DFT results

r2SCAN+rVV10 predicts that a vacuum-separated HfO$_2$ ($\bar{1}$11) slab containing 2 cation layers and constructed from the monoclinic structure (space group P21/c) (bare) (remark: not checked against measurements; the k-mesh can miss a band edge) has an electron affinity (from the bulk band edge, mean of both faces) of 2.53 eV. r2SCAN+rVV10 gives a vacuum-separated Hf$_{0.5}$Zr$_{0.5}$O$_2$ ($\bar{1}$11) slab containing 6 cation layers and constructed from the monoclinic structure (space group P21/c) (Hf and Zr in alternate planes, 2×1 cell, bare) (remark: not checked against measurements; the k-mesh can miss a band edge) an electron affinity (from the bulk band edge, mean of both faces) of 2.95 eV.